DFT results

When a (110)-oriented KBaCuO3 surface (space group Pbca, No. 61) is calculated with r2SCAN+U, the surface energy γ is 0.44 J/m^2.
When CdZnTeBr2 (space group Imm2, No. 44) is calculated with r2SCAN, the shear modulus of elasticity is 8 GPa and the Young modulus is 20 GPa.
We ran HSE06 on MnSb2S4 (space group R-3m) and found that its calculated minimum direct energy gap is 1.29 eV.
When NaNO (space group C2/m, No. 12) is calculated with HSE06, the calculated band-gap energy is 3.76 eV.
When MgGa2GeN4 (space group I-42m, No. 121) is calculated with r2SCAN, the shear modulus of elasticity is 101 GPa and the Young modulus is 254 GPa.
We ran r2SCAN+rVV10 on a (01-12)-oriented TiSeS surface (space group R3m, No. 160) and found that its surface energy γ is 0.60 J/m^2.
We ran HSE06 on Cu2AgSnP7 (space group P21/m, No. 11) and found that its enthalpy of formation is -0.13 eV/atom.
We ran r2SCAN on a (102)-oriented MgGa2GeSb4 surface (space group I-4, No. 82) and found that its surface energy γ is 0.52 J/m^2.